compound & symmetry & system & theory & remark & E$_{surf}$ [J/m^2] \\
\hline
Au$_4$Ca$_5$In(110) slab & P4/mmm, no. 123 & 10.1 Å thick film & PET-OMAD-S (machine-learned potential) & - & 0.59 \\
Ti2TaNbC4 & P4mm & (110) surface, 11.0 Å film & r2SCAN+SOC & doubtful: it includes the strain energy of another functional's geometry & 1.68 \\